Calculations on Cd3Mg3SSe5 (P3m1) with DFT-PBEsol yield an electron band mass of 0.14 m0.

With rSCAN, we obtain for ordered Ba0.5Sr0.5TiO3 (P4mm, No. 99) ((001) in-plane biaxial strain of +3%) an electron band mass of 0.66 m0.

Calculations on SrAl2HfO6 (P4/mmm, No. 123) with DFT-PBE yield an electron band mass of 0.59 m0.

With rev-vdW-DF2, we obtain for ordered W0.5Mo0.5S2 (Pm, No. 6) (remark: doubtful) an electron band mass of 0.64 m0.

Calculations on Hf2ZrS6 (C2/m) (-0.5% biaxial strain in the (001) plane) with PBE+D3(BJ) (remark: doubtful) yield an electron band mass of 0.55 m0.

With DFT-PBE, we obtain for ordered Zn0.5Cd0.5S0.25Se0.25Te0.5 (Pmm2, No. 25) an electron band mass of 0.07 m0.

Calculations on ordered Mg0.25Zn0.75O (P3m1, No. 156) (under biaxial strain of +1.6% in the (0001) plane, other dimensions fixed) with PBEsol+D3 yield an electron band mass of 0.20 m0.

With vdW-DF, we obtain for Ba2HfZrO6 (P4/mmm) (at 6 GPa) an electron band mass of 0.49 m0.

Calculations on ordered Sn0.25Ge0.375Si0.375 (Cm, No. 8) with GLLB-SC (remark: doubtful) yield an electron band mass of 0.13 m0.

With DFT-PBE, we obtain for R-Nb2O5 an electron band mass of 0.59 m0. In the lab, Nb2O5 (α) shows an electron mass of 4 m_e (oxygen-deficient, n-type, Seebeck effect).

With PBE+D3(BJ), we obtain for GaBNAs (P-6m2, No. 187) an electron band mass of 0.17 m0.

With DFT-PBEsol, we obtain for KPb2O6I (Fm-3m, No. 225) an electron band mass of 0.38 m0.